When C6Cl2N2S4 (#14) (pressurized to 6 GPa) is calculated with r2SCAN+D3(BJ), the calculated energy gap is 0.41 eV.

When Pt2S10Sn2V (#164) is calculated with r2SCAN+D3(BJ), the calculated energy gap is 0.00 eV.